First-principles data

* Cs2Cu4ScReTe4Se4 (space group C2), neutral Cu vacancy (V_Cu), Cu-rich limit: r2SCAN meta-GGA formation energy 0.82 eV
* HfTiFe2 (space group P4/mmm): r2SCAN meta-GGA magnetic moment 0.00 μB per atom
* Ta13Fe2 (space group Pnnm): r2SCAN meta-GGA shear modulus 77 GPa, Young's modulus 204 GPa
* Mg3HgS2Cl4 (space group C2/m): HSE06 hybrid DFT theoretical band gap 4.36 eV
* Ni2Cu49Ge6 (space group R-3): r2SCAN meta-GGA density 9.10 g/cm³, energy above competing phases 14 meV/atom, cohesive energy 3.92 eV/atom, states at Fermi level 0.30 per eV per atom
* Ta6V13WS38 (space group P-3): r2SCAN meta-GGA shear modulus 31 GPa, Young's modulus 75 GPa
* Mg3Pt6HgGa2 (space group P4/mmm): r2SCAN meta-GGA magnetic moment 0.00 μB per atom
* Hf4Si2As6H (space group Cmm2), without spin polarization: r2SCAN meta-GGA density 9.16 g/cm³, cohesive energy 4.85 eV/atom, states at Fermi level 0.323 per eV per atom
* LiAlSiTe4 (space group I-4): r2SCAN+rVV10 density 4.32 g/cm³, energy above competing phases 17 meV/atom, cohesive energy 3.38 eV/atom
* NaBeAsO4 (space group I-4): r2SCAN meta-GGA formation energy -2.08 eV per atom
* NiIr2Ge6 (space group Immm): r2SCAN meta-GGA theoretical band gap 0.00 eV
* MgReN2 (space group P63/mmc): a learned potential, on a structure that the potential relaxed and DFT didn't volume by a learned potential, on a structure that it relaxed and DFT didn't 9.61 Å³ per atom, formation energy by a learned potential, on a structure that it relaxed and DFT didn't -0.351 eV per atom, energy above rivals by a learned potential, on a structure that it relaxed and DFT didn't 85 meV per atom